Calculated properties

1. A15 Nb$_{3}$Ga: MACE-MPA-0 (machine-learned potential) formation enthalpy -0.2 eV per atom
2. BaSrRu$_{2}$O$_{6}$ [Amm2, #38]: DFT (PBE) formation enthalpy -1.7 eV per atom